formula; system; theory; remark; result
polar orthorhombic HfO2 (space group Pca2_1) with 6.25% of the cations replaced by Mg and 12.5% by Ta; cell relaxed to zero stress, single Hf26Ta4Mg2O64 SQS, all units switched together through Pbcm, oxygen penetrating the cation planes; r2SCAN+rVV10; not checked against measurements; "polarisation switching barrier 168.1 meV per formula unit; energy offset of the reversed-polarization state from the starting state, without dopant migration 4.1 meV per formula unit; spontaneous polarization P_s (half the switched charge along c) 70.0 μC cm⁻²"
polar orthorhombic Hf0.5Zr0.5O2 (space group Pca2_1) with 6.25% of the cations replaced by Ba and 12.5% by Ta; stress-free, single Hf13Zr13Ta4Ba2O64 special quasirandom structure, collective polarization reversal through the nonpolar tetragonal intermediate; GGA-PBEsol; not checked against measurements; "polarisation switching barrier 37.3 meV per formula unit; energy offset of the reversed-polarization state from the starting state, without dopant migration -15.4 meV per formula unit; spontaneous polarization P_s (half the switched charge along c) 53.2 μC cm⁻²"
polar orthorhombic (Pca21) Hf0.5Zr0.5O2 with Ca on 6.25% of the cation sites and compensating vacancies on 3.12% of the O sites; (111) layer under equibiaxial strain of 0%, one Hf15Zr15Ca2O62 special quasi-random cell, domain-wall-free switching through Pbcm with oxygen displaced across the cation layers; HSE06 on r2SCAN+rVV10 geometries; not checked against measurements; polarisation switching barrier 167.7 meV per formula unit
wurtzite Al0.75Sc0.25N with Mg on 4.17% of the cation sites and Zr on 4.17% of the cation sites; stress-free, one quasi-random Al32Sc12Zr2Mg2N48 cell, lowest unconstrained path found for polarization reversal in 48 formula units; r2SCAN+rVV10; not checked against measurements; polarisation switching barrier 67.6 meV per formula unit
wurtzite AlN alloyed with Be and Si at 25% and 25% of the cation sites, respectively; 0 GPa, one Al24Be12Si12N48 quasirandom supercell, spatially uniform +P to −P switching through P6_3/mmc; GGA-PBEsol; not checked against measurements; "polarisation switching barrier 322.5 meV per formula unit; energy offset of the reversed-polarization state from the starting state, without dopant migration 3.7 meV per formula unit; spontaneous polarization P_s (half the switched charge along c) 146.2 μC cm⁻²"
wurtzite GaN with Zn on 12.5% of the cation sites and Ge on 12.5% of the cation sites; stress-free, one quasi-random Ga36Zn6Ge6N48 cell, lowest unconstrained path found for polarization reversal in 48 formula units; HSE06 on r2SCAN+rVV10 geometries; not checked against measurements; polarisation switching barrier 100.5 meV per formula unit
wurtzite-type AlN with yttrium substituted on 33.3% of the cation sites; Al32Y16N48 SQS (one configuration), (0001) film strained biaxially by -3%, homogeneous +P to -P or reverse switching through the layered hexagonal structure; r²SCAN; not checked against measurements; "polarisation switching barrier 463.1 meV per formula unit; energy offset of the reversed-polarization state from the starting state, without dopant migration 4.6 meV per formula unit"
polar orthorhombic (Pca21) Hf0.5Zr0.5O2 with Er on 6.25% of the cation sites and compensating vacancies on 1.56% of the O sites; (111) film at 0% biaxial strain, one quasi-random Hf15Zr15Er2O63 cell, uniform polarization reversal through the tetragonal structure; r²SCAN; not checked against measurements; "polarisation switching barrier 48.0 meV per formula unit; energy offset of the reversed-polarization state from the starting state, without dopant migration 14.5 meV per formula unit; spontaneous polarization P_s (half the switched charge along c) 47.4 μC cm⁻²"
wurtzite GaN alloyed with Mg and Ge at 8.33% and 8.33% of the cation sites, respectively; zero stress, one Ga40Mg4Ge4N48 SQS supercell, best unconstrained minimum-energy path found for switching 48 f.u.; r2SCAN+rVV10; not checked against measurements; polarisation switching barrier 111.0 meV per formula unit
Y-doped ferroelectric HfO2 (Pca21, 6.25% cation substitution, 1.56% of O sites vacant for charge compensation) with dopants filling adjacent (001) cation planes one after another; mechanically free Hf30Y2O63 cell, single-domain switching, spacer layers turning polar and polar layers nonpolar; HSE06 on r2SCAN+rVV10 geometries; "not checked against measurements; may be too low, as this method's own top may lie elsewhere; another path to the same state is lower"; polarisation switching barrier 51.3 meV per formula unit
wurtzite AlN alloyed with Zn and Ti at 16.7% and 16.7% of the cation sites, respectively; Al32Zn8Ti8N48 SQS (one configuration), (0001) film strained biaxially by -1%, homogeneous +P to -P or reverse switching through the layered hexagonal structure; r²SCAN; not checked against measurements; "polarisation switching barrier 406.2 meV per formula unit; energy offset of the reversed-polarization state from the starting state, without dopant migration -2.1 meV per formula unit; spontaneous polarization P_s (half the switched charge along c) 133.5 μC cm⁻²"
wurtzite ZnO with Ca on 25% of the cation sites; (0001) film at -3% biaxial strain, one quasi-random Zn36Ca12O48 cell, uniform polarization reversal through the layered hexagonal structure; DFT-LDA; not checked against measurements; "polarisation switching barrier 285.2 meV per formula unit; energy offset of the reversed-polarization state from the starting state, without dopant migration 5.4 meV per formula unit; spontaneous polarization P_s (half the switched charge along c) 88.8 μC cm⁻²"
polar orthorhombic (Pca21) ZrO2 with Lu on 6.25% of the cation sites and compensating vacancies on 1.56% of the O sites; (111) layer under equibiaxial strain of 0%, one Zr30Lu2O63 special quasi-random cell, domain-wall-free switching through Pbcm with oxygen displaced across the cation layers; r2SCAN+rVV10; not checked against measurements; "polarisation switching barrier 138.5 meV per formula unit; energy offset of the reversed-polarization state from the starting state, without dopant migration 1.9 meV per formula unit; spontaneous polarization P_s (half the switched charge along c) 66.3 μC cm⁻²; out-of-plane P_s 38.6 μC cm⁻²"
polar orthorhombic (Pca21) ZrO2 with Be on 3.12% of the cation sites and compensating vacancies on 1.56% of the O sites; (111) film, +2% biaxial strain, Zr31BeO63 SQS cell, homogeneous polarization switching via the tetragonal phase; DFT-LDA; not checked against measurements; "polarisation switching barrier 27.4 meV per formula unit; energy offset of the reversed-polarization state from the starting state, without dopant migration 13.2 meV per formula unit; spontaneous polarization P_s (half the switched charge along c) 45.2 μC cm⁻²"
wurtzite AlN alloyed with Mg and Zr at 8.33% and 8.33% of the cation sites, respectively; Al40Mg4Zr4N48 SQS (one configuration), (0001) film strained biaxially by +2%, homogeneous +P to -P or reverse switching through the layered hexagonal structure; HSE06 on r2SCAN+rVV10 geometries; not checked against measurements; polarisation switching barrier 191.2 meV per formula unit
wurtzite ZnO alloyed with Li and Al at 8.33% and 8.33% of the cation sites, respectively; 0 GPa, one Zn40Li4Al4O48 quasirandom supercell, spatially uniform +P to −P switching through P6_3/mmc; r²SCAN; not checked against measurements; "polarisation switching barrier 78.3 meV per formula unit; energy offset of the reversed-polarization state from the starting state, without dopant migration -0.1 meV per formula unit; spontaneous polarization P_s (half the switched charge along c) 84.7 μC cm⁻²"
polar orthorhombic Hf0.5Zr0.5O2 (space group Pca2_1) with 6.25% of the cations replaced by Y and 6.25% by Ta; film orientation (001), biaxial strain 0%, one Hf14Zr14Y2Ta2O64 SQS, switching path: uniform, polar ↔ spacer layer swap; r²SCAN; not checked against measurements; "polarisation switching barrier 51.4 meV per formula unit; energy offset of the reversed-polarization state from the starting state, without dopant migration -2.6 meV per formula unit; spontaneous polarization P_s (half the switched charge along c) 51.0 μC cm⁻²"
polar orthorhombic (Pca21) HfO2 with Ba on 6.25% of the cation sites and compensating vacancies on 3.12% of the O sites; (001) film under -2% biaxial strain, one quasirandom Hf30Ba2O62 supercell, lowest of the unconstrained polarization-reversal paths found, 32 f.u. reversed; GGA-PBEsol; "not checked against measurements; the path passes a structure below both polar states"; polarisation switching barrier 13.2 meV per formula unit
polar orthorhombic Hf0.5Zr0.5O2 (space group Pca2_1) with 3.12% of the cations replaced by Sc and 3.12% by P; stress-free, single Hf15Zr15ScPO64 special quasirandom structure, collective polarization reversal through the nonpolar tetragonal intermediate; HSE06 on r2SCAN+rVV10 geometries; "not checked against measurements; the tetragonal structure is distorted"; polarisation switching barrier 53.4 meV per formula unit
polar orthorhombic ZrO2 (space group Pca2_1) with 3.12% of the cations replaced by Ca and 6.25% by Nb; zero stress, one Zr29Nb2CaO64 SQS supercell, best unconstrained minimum-energy path found for switching 32 f.u.; GGA-PBEsol; not checked against measurements; polarisation switching barrier 31.3 meV per formula unit
polar orthorhombic HfO2 (space group Pca2_1) with 6.25% of the cations replaced by Y and 6.25% by Ta; (001) film under 0% biaxial strain, one quasirandom Hf28Y2Ta2O64 supercell, lowest of the unconstrained polarization-reversal paths found, 32 f.u. reversed; HSE06 on r2SCAN+rVV10 geometries; not checked against measurements; polarisation switching barrier 40.9 meV per formula unit
polar orthorhombic Hf0.5Zr0.5O2 with Sn substituting for 6.25% of the cations; (001) film under +2% biaxial strain, one quasirandom Hf15Zr15Sn2O64 supercell, lowest of the unconstrained polarization-reversal paths found, 32 f.u. reversed; DFT-LDA; "not checked against measurements; the path passes a structure below both polar states; its saddle is one of uniform reversal"; polarisation switching barrier 17.6 meV per formula unit
polar orthorhombic ZrO2 (space group Pca2_1) with 6.25% of the cations replaced by Sr and 12.5% by Ta; zero stress, single Zr26Ta4Sr2O64 SQS cell, homogeneous polarization switching with polar and spacer layers interchanged; r2SCAN+rVV10; "not checked against measurements; the band's highest image may be no saddle; another path to the same state is lower"; polarisation switching barrier 59.9 meV per formula unit
wurtzite ZnO with Mn on 33.3% of the cation sites; stress-free, one quasi-random Zn32Mn16O48 cell, lowest unconstrained path found for polarization reversal in 48 formula units; r2SCAN+rVV10; "not checked against measurements; an electronic state is unsure; a structure has almost no gap, so the k-mesh may be too coarse; its saddle is one of uniform reversal"; polarisation switching barrier 71.7 meV per formula unit
polar orthorhombic (Pca21) ZrO2 with Sc on 12.5% of the cation sites and Mo on 6.25% of the cation sites; stress-free, one quasi-random Zr26Sc4Mo2O64 cell, uniform polarization reversal through the tetragonal structure; DFT-LDA; not checked against measurements; "polarisation switching barrier 23.9 meV per formula unit; energy offset of the reversed-polarization state from the starting state, without dopant migration 0.7 meV per formula unit; spontaneous polarization P_s (half the switched charge along c) 53.6 μC cm⁻²"
polar orthorhombic (Pca21) HfO2 with Sc on 6.25% of the cation sites and Mo on 3.12% of the cation sites; stress-free, one quasi-random Hf29Sc2MoO64 cell, lowest unconstrained path found for polarization reversal in 32 formula units; HSE06 on r2SCAN+rVV10 geometries; not checked against measurements; polarisation switching barrier 68.3 meV per formula unit
Al:ZrO2 (polar Pca2_1, 12.5% cation substitution, adjacent cation planes ⊥ a filled in sequence, compensating vacancies on 3.12% of O sites); σ = 0, Zr28Al4O62 cell, lowest unconstrained +P → −P path found for 32 f.u.; HSE06 on r2SCAN+rVV10 geometries; "not checked against measurements; the polar phase is strongly distorted"; polarisation switching barrier 39.9 meV per formula unit
polar orthorhombic (Pca21) HfO2 with Gd on 12.5% of the cation sites and compensating vacancies on 3.12% of the O sites; (001) film, -2% biaxial strain, Hf28Gd4O62 SQS cell, homogeneous polarization switching via the tetragonal phase; HSE06 on r2SCAN+rVV10 geometries; not checked against measurements; polarisation switching barrier 42.8 meV per formula unit
wurtzite AlN alloyed with Mg and Hf at 16.7% and 16.7% of the cation sites, respectively; (0001) film under +3% biaxial strain, one quasirandom Al32Mg8Hf8N48 supercell, lowest of the unconstrained polarization-reversal paths found, 48 f.u. reversed; r²SCAN; not checked against measurements; polarisation switching barrier 46.6 meV per formula unit
polar orthorhombic HfO2 with Sn substituting for 6.25% of the cations; (111) layer under equibiaxial strain of +2%, one Hf30Sn2O64 special quasi-random cell, domain-wall-free switching through Pbcm with oxygen displaced across the cation layers; r²SCAN; not checked against measurements; "polarisation switching barrier 203.6 meV per formula unit; energy offset of the reversed-polarization state from the starting state, without dopant migration 5.6 meV per formula unit; spontaneous polarization P_s (half the switched charge along c) 76.6 μC cm⁻²"
noncentrosymmetric orthorhombic Pca2₁ polymorph of Hf0.5Zr0.5O2; film orientation (011), biaxial strain -3%, one Hf16Zr16O64 SQS, switching path: uniform, polar ↔ spacer layer swap; r2SCAN+rVV10; not checked against measurements; "polarisation switching barrier 43.6 meV per formula unit; spontaneous polarization P_s (half the switched charge along c) 58.8 μC cm⁻²; out-of-plane P_s 42.8 μC cm⁻²"
wurtzite AlN alloyed with Sr and Zr at 12.5% and 12.5% of the cation sites, respectively; 0 GPa, one Al36Sr6Zr6N48 quasirandom supercell, spatially uniform +P to −P switching through P6_3/mmc; r²SCAN; not checked against measurements; "polarisation switching barrier 219.4 meV per formula unit; energy offset of the reversed-polarization state from the starting state, without dopant migration -14.1 meV per formula unit; spontaneous polarization P_s (half the switched charge along c) 117.7 μC cm⁻²"